{"compound": "mercury(II) iodide nitrate(013) surface", "space_group": "Pnma", "system": "terminated by half a plane of I, with half a plane of O, half a plane of O, half a plane of N, half a plane of O, half a plane of Hg, half a plane of Hg, half a plane of O, half a plane of N, half a plane of O, half a plane of O, half a plane of I and I beneath", "method": "r²SCAN+rVV10", "displacement of surface iodine atoms away from the middle of the slab [Å]": -0.23}